crystal	case	functional	remark	result
clean 4H-SiC (11-20)	Zn atom (in C2H5Zn; bonded to C, and to 2 C and 2 Si of the surface) of reacted ZnEt2 (split into C2H5Zn (on C and Si) and C2H5 (on Si)), 0.93 nm⁻² coverage	r2SCAN+rVV10	other products may be lower	bond length Zn-C 2.04 Å; shortest bond length Zn-C (to the surface) 2.06 Å; longest bond length Zn-C (to the surface) 2.10 Å; shortest bond length Zn-Si (to the surface) 2.49 Å; longest bond length Zn-Si (to the surface) 2.55 Å; height above the adsorbate-free surface's top heavy atom 0.9 Å
the reaction Ti(N(CH3)2)4(g) + 2 SiH4(g) → TiSi2(s) + 4 HCN(g) + 6 H2(g) + 4 CH4(g)	-	optB88-vdW//rev-vdW-DF2	this method missed its lab check, putting depositions too far uphill	electronic reaction energy 5.24 eV; reaction free energy with each gas at 1 bar (200 °C) -2.81 eV; reaction free energy with each gas at 1 bar (300 °C) -4.25 eV; reaction free energy with each gas at 1 bar (400 °C) -5.70 eV
amorphous InGaZnO4 (cooled at 3 K/ps)	In atom (bonded to 6 O; 3.44 Å from the defect) at an O vacancy with one H 2.3 Å away (charge -1; as H on metal; the missing O was bonded to 2 In and 1 Ga; the metals nearest to the vacant site are Ga at 1.4 Å, In at 1.8 Å, In at 2.2 Å, Ga at 3.3 Å and Zn at 3.5 Å)	HSE06 on r2SCAN geometries	such values missed their lab check, which had only other elements; a learned potential made the glass; metals trap two of the electrons, and in HSE06 such forms are almost never as stable as charge +1	quadrupole coupling C_Q of ¹¹⁵In 141 MHz
Si(111) with a full monolayer of OH groups in on-top sites	band of the O-H stretch of OH bonded to Si (3 modes per cell) at the reacting site after the step O-H* + SiMe3(NMe2) → O-SiMe3* + HNMe2, simulation cell of 1.2 nm²	DFT-PBEsol	an idealized termination; the product may have lower forms	harmonic wavenumber (intensity-weighted mean) 3622 cm-1